Calculated properties

- La$_4$SnSe$_2$S (Imma): r²SCAN+rVV10 ⟨V$_{Bader}$⟩(La) 23.9 Å^3, ⟨V$_{Bader}$⟩(Sn) 41.1 Å^3, ⟨V$_{Bader}$⟩(Se) 33.9 Å^3, ⟨V$_{Bader}$⟩(S) 30.6 Å^3
- Sr-Ca-Mg-Ag compound SrCaMg$_2$Ag$_4$ (R$\bar{3}$m): r2SCAN ⟨V$_{Bader}$⟩(Sr) 22.1 Å^3, ⟨V$_{Bader}$⟩(Ca) 15.6 Å^3, ⟨V$_{Bader}$⟩(Mg) 9.4 Å^3, ⟨V$_{Bader}$⟩(Ag) 35.3 Å^3